[HSE] monoclinic hafnium oxide, pair made of N at the O position and an O vacancy, first O site 4-coordinate by Hf, mean 2.20 Å, second O site 3-coordinate by Hf, mean 2.08 Å, spin-only moments 1 μB (charge +2) and 0 μB (charge +1), charge +2 in a higher-lying local minimum (remark: one charge is never the lowest (negative U); such energies were too low in their lab check): vertical emission energy for radiative electron capture at charge state +2 = 3.61 eV